Formula  Case  Theory  Remark  Result
amorphous InGaZnO4 (cooled at 270 K/ps)  Ga atom (bonded to 5 O; to 4 O without the defect; 2.56 Å from the defect) at interstitial H (charge -1; as a hydroxyl; nearest metals Ga at 2.5 Å, Ga at 2.6 Å, Zn at 2.6 Å, Ga at 2.8 Å and Zn at 2.9 Å)  LAK on r²SCAN geometries  such values missed their lab check; a learned potential made the glass; it may ionize in a larger cell; metals trap two of the electrons, and in HSE06 such forms are almost never as stable as charge +1  ⁷¹Ga quadrupole coupling constant (C_Q) 26.8 MHz
amorphous In-Ga-Zn oxide (In:Ga:Zn = 2:2:1)  Ga atom (bonded to 4 O at 1.83 to 1.89 Å), defect-free, quenched sample 1  HSE06 on r²SCAN geometries  such values missed their lab check; a learned potential made the glass  ⁷¹Ga quadrupole coupling constant (C_Q) -7.8 MHz
glassy Ga<sub>2</sub>O<sub>3</sub>  Ga atom (bonded to 4 O at 1.82 to 1.97 Å), defect-free, quenched sample 2  r2SCAN meta-GGA  such values missed their lab check; a learned potential made the glass  ⁷¹Ga quadrupole coupling constant (C_Q) 24.1 MHz; electric field gradient asymmetry parameter 0.74
amorphous In-Ga-Zn oxide (In:Ga:Zn = 2:1:1)  Ga atom (bonded to 4 O; 3.28 Å from the defect) at interstitial H (charge -1; as a hydroxyl; nearest metals In at 2.4 Å, In at 2.6 Å, Zn at 2.6 Å, In at 2.6 Å and In at 3.3 Å)  r2SCAN meta-GGA  such values missed their lab check; a learned potential made the glass; it may ionize in a larger cell; metals trap two of the electrons, and in HSE06 such forms are almost never as stable as charge +1  ⁷¹Ga quadrupole coupling constant (C_Q) 12.2 MHz; electric field gradient asymmetry parameter 0.68
amorphous Ga-Zn oxide (Ga:Zn = 1:1)  Ga atom (bonded to 4 O at 1.84 to 1.92 Å), defect-free, quenched sample 2  r2SCAN meta-GGA  such values missed their lab check; a learned potential made the glass  ⁷¹Ga quadrupole coupling constant (C_Q) 19.4 MHz; electric field gradient asymmetry parameter 0.64
amorphous 2:1:2 indium-gallium-zinc oxide  Ga atom (bonded to 4 O; 3.73 Å from the defect) at interstitial H (charge -1; as a hydroxyl; nearest metals Ga at 2.5 Å, Ga at 2.6 Å, Zn at 2.7 Å, Zn at 2.7 Å and Zn at 3.0 Å)  HSE06 on r²SCAN geometries  such values missed their lab check; a learned potential made the glass; it may ionize in a larger cell; metals trap two of the electrons, and in HSE06 such forms are almost never as stable as charge +1; includes a lasting rearrangement of the glass; the sign means little, as η is near 1  ⁷¹Ga quadrupole coupling constant (C_Q) 12.5 MHz
a-InGaO (In:Ga = 1:1)  Ga atom (bonded to 4 O; 2.65 Å from the defect) at an O vacancy (charge +2; the missing O was bonded to 1 In and 2 Ga; nearest metals Ga at 1.9 Å, In at 2.5 Å, Ga at 2.7 Å, In at 3.4 Å and Ga at 3.5 Å)  HSE06 on r²SCAN geometries  such values missed their lab check; a learned potential made the glass; includes a lasting rearrangement of the glass  ⁷¹Ga quadrupole coupling constant (C_Q) -24.8 MHz
a-InGaO (In:Ga = 1:2)  Ga atom (bonded to 5 O at 1.82 to 2.03 Å), defect-free, quenched sample 1  r²SCAN with semicore states  such values missed their lab check; a learned potential made the glass  ⁷¹Ga quadrupole coupling constant (C_Q) -38.5 MHz